* K2Li9Nb12O24Rb (P-31m): DFT (r2SCAN) mass per unit volume 5.76 g/cm3, energy above the convex hull of competing phases 26 meV atom⁻¹, cohesive energy per atom 5.89 eV atom⁻¹
* BeCuInMgTe4 (I-4): r2SCAN+rVV10 mass per unit volume 5.25 g/cm3, energy above the convex hull of competing phases 25 meV atom⁻¹, cohesive energy per atom 3.33 eV atom⁻¹
* RbKHf4Sb4ON (P2/m): DFT (r2SCAN) mass per unit volume 7.71 g/cm3, energy above the convex hull of competing phases 239 meV atom⁻¹, cohesive energy per atom 4.73 eV atom⁻¹, electronic DOS g(E_F) 0.50 per eV per atom
* C4MoW3 (P63/mmc): DFT (r2SCAN) mass per unit volume 13.94 g/cm3, energy above the convex hull of competing phases 147 meV atom⁻¹, cohesive energy per atom 7.52 eV atom⁻¹, electronic DOS g(E_F) 0.42 per eV per atom
* NO5SiTm2Y (Cc): DFT (r2SCAN) mass per unit volume 7.23 g/cm3, energy above the convex hull of competing phases 57 meV atom⁻¹
* AlGa2InO6 (C2/m): DFT (r2SCAN) mass per unit volume 5.62 g/cm3, energy above the convex hull of competing phases 34 meV atom⁻¹, cohesive energy per atom 5.17 eV atom⁻¹
* B-niobium pentoxide: r2SCAN+rVV10 mass per unit volume 5.30 g/cm3, energy above the convex hull of competing phases -96 meV atom⁻¹, cohesive energy per atom 6.90 eV atom⁻¹; vs expt.: density 5.29 g/cm³ (B, X-ray); Nb2O5 (phase not stated): cohesive energy 6.85 eV per atom (atomization enthalpy at 298 K, from measured heats, thermochemical cycle)
* α-zinc diphosphide (P43212): DFT (r2SCAN) mass per unit volume 3.59 g/cm3, energy above the convex hull of competing phases -122 meV atom⁻¹, cohesive energy per atom 3.08 eV atom⁻¹; vs expt.: density 3.51 g/cm³ (tetragonal)
* Ca2HfO13Si3Y2 (P-1): r2SCAN+rVV10 mass per unit volume 4.91 g/cm3, cohesive energy per atom 6.94 eV atom⁻¹
* N14O6Si17 (P21): DFT (r2SCAN) mass per unit volume 2.76 g/cm3, energy above the convex hull of competing phases 32 meV atom⁻¹, cohesive energy per atom 5.98 eV atom⁻¹
* Al3W (C2): DFT (r2SCAN) mass per unit volume 7.18 g/cm3, energy above the convex hull of competing phases 109 meV atom⁻¹, cohesive energy per atom 4.78 eV atom⁻¹, electronic DOS g(E_F) 0.24 per eV per atom
* Pt8Ag14F (P2/m): DFT (r2SCAN) mass per unit volume 13.71 g/cm3, energy above the convex hull of competing phases 43 meV atom⁻¹, electronic DOS g(E_F) 0.35 per eV per atom
* HfO6Ti2V (R3): DFT (r2SCAN) mass per unit volume 6.36 g/cm3, energy above the convex hull of competing phases 76 meV atom⁻¹, cohesive energy per atom 6.86 eV atom⁻¹, electronic DOS g(E_F) 0.08 per eV per atom
* TlTi4V2O4N4 (P21/m), no spin: DFT (r2SCAN) mass per unit volume 5.88 g/cm3, cohesive energy per atom 6.15 eV atom⁻¹, electronic DOS g(E_F) 0.445 per eV per atom
* NdScSi (I4/mmm): r2SCAN+rVV10 mass per unit volume 4.96 g/cm3, energy above the convex hull of competing phases -28 meV atom⁻¹, electronic DOS g(E_F) 0.51 per eV per atom
* SiSrZn (P-6m2): DFT (r2SCAN) mass per unit volume 4.19 g/cm3, energy above the convex hull of competing phases 24 meV atom⁻¹, cohesive energy per atom 3.14 eV atom⁻¹, electronic DOS g(E_F) 0.35 per eV per atom; vs expt.: SiSrZn (Ni2In type, P63/mmc): density 4.13 g/cm³ (direct density measurement)
* SiO2 (P6222): DFT (r2SCAN) mass per unit volume 2.44 g/cm3, energy above the convex hull of competing phases 10 meV atom⁻¹, cohesive energy per atom 6.46 eV atom⁻¹; vs expt.: density 2533 kg/m³, or 2.533 g/cm³ (β-quartz, high-temperature phase), cohesive energy 1859 kJ/mol (β-quartz, 873 K, enthalpy of atomisation from thermochemical data)
* Mo2S2Se4Si (Pc): DFT (r2SCAN) mass per unit volume 4.42 g/cm3, energy above the convex hull of competing phases 21 meV atom⁻¹, cohesive energy per atom 4.28 eV atom⁻¹
* In4GeTe4 (I-43m): r2SCAN+rVV10 mass per unit volume 5.32 g/cm3, energy above the convex hull of competing phases 32 meV atom⁻¹, cohesive energy per atom 3.10 eV atom⁻¹
* BaLi2Mg2Si2 (R-3m): r2SCAN+rVV10 mass per unit volume 2.72 g/cm3, energy above the convex hull of competing phases -5 meV atom⁻¹, cohesive energy per atom 3.05 eV atom⁻¹, electronic DOS g(E_F) 0.07 per eV per atom
* BGe6In8O28P (Cm): DFT (r2SCAN) mass per unit volume 5.59 g/cm3, energy above the convex hull of competing phases 37 meV atom⁻¹, cohesive energy per atom 4.87 eV atom⁻¹
* GeLi2Se3 (Cc): r2SCAN+rVV10 mass per unit volume 3.86 g/cm3, energy above the convex hull of competing phases -1 meV atom⁻¹, cohesive energy per atom 3.46 eV atom⁻¹
* Hf15O32Ru (P1): DFT (r2SCAN) mass per unit volume 9.90 g/cm3, energy above the convex hull of competing phases 29 meV atom⁻¹, cohesive energy per atom 7.62 eV atom⁻¹
* Fe14Ge10Ni5 (Amm2): DFT (r2SCAN) mass per unit volume 8.26 g/cm3, energy above the convex hull of competing phases 94 meV atom⁻¹, cohesive energy per atom 4.44 eV atom⁻¹, electronic DOS g(E_F) 0.47 per eV per atom